Simulation summary

Ta2ZrTiN4 [P3m1] was studied in DFT-r2SCAN, where its formation energy equals -1.54 eV per atom.
orthorhombic TiV2TaSi4 [#25] was studied in DFT-r2SCAN, where its formation energy equals -0.33 eV per atom.
Within PET-OMat-S (machine-learned potential), hexagonal Au2C [#194] is found to have a formation energy of 1.36 eV per atom.
Within DFT-HSE06, triclinic LiAgIn2Se3S [#1] is found to have a formation energy of -0.79 eV per atom.
tetragonal Cs3AuI2 [#139] was studied in r2SCAN+rVV10, where its formation energy equals -1.37 eV per atom.
tetragonal RbCo2P2 [#139] was studied in DFT-HSE06, where its formation energy equals -0.36 eV per atom.
Within DFT-HSE06, V8NiPd2Pt [C2/m] is found to have a formation energy of -0.23 eV per atom.
Within DFT-r2SCAN, trigonal ZrTi3Sb2P2 [#156] is found to have a formation energy of -1.08 eV per atom.